Compound, Case, Functional, Remark, 0 K thermochemical threshold energy [eV]
"gas-phase dissociative electron attachment e⁻ + 1,4-C6H4F2 → C6H4F (SMILES Fc1cc[c]cc1) + F⁻", "parent molecule: 1,4-difluorobenzene", PBE0-D3(BJ)//ωB97X-D3(BJ), not checked against measurements, 2.14
the gas-phase ion-pair formation e⁻ + InH2(NMe3) → InH(NMe3)⁺ + H⁻ + e⁻, -, CCSD(T)//ωB97X-D3(BJ), not checked against measurements, 7.65
gas-phase dissociative electron attachment e⁻ + InMe2 → InMe⁻ + CH3, -, ωB97M-V//ωB97X-D3(BJ), not checked against measurements, 1.01
the gas-phase dissociative ionization e⁻ + Mo(O)MeCl → MoOCl⁺ + CH3 + 2 e⁻, -, CCSD(T)//ωB97X-D3(BJ), not checked against measurements; some of this molecule's thresholds have a large triples correction, 11.11
gas-phase dissociative electron attachment e⁻ + TaCl4(StBu) → TaCl4 + StBu⁻, -, ωB97M-V//ωB97X-D3(BJ), not checked against measurements, 0.54
gas-phase dissociative electron attachment e⁻ + THF → C4H7O⁻ (SMILES [CH]1CCCO1) + H, parent molecule: tetrahydrofuran, PBE0-D3(BJ)//ωB97X-D3(BJ), not checked against measurements, 4.10
gas-phase ion-pair formation e⁻ + HCOOMe → O2CH⁻ + CH3⁺ + e⁻, parent molecule: methyl formate, ωB97M-V//ωB97X-D3(BJ), not checked against measurements, 10.10
electron-induced dipolar dissociation of gaseous IrCl3(NH2) into Cl⁻ and IrCl2(NH2)⁺, -, r²SCAN-D4//ωB97X-D3(BJ), not checked against measurements, 7.39